Task: estimate the r2SCAN+rVV10 result for Sc3IrO6 in R-3.
Answer: theoretical density 6.04 g/cm3, energy relative to competing phases 79 meV atom⁻¹ and cohesive energy (E_coh) 6.81 eV/atom

Task: estimate the r2SCAN result for ZnW2O6 in P2_1/c.
Answer: theoretical density 8.85 g/cm3 and cohesive energy (E_coh) 5.92 eV/atom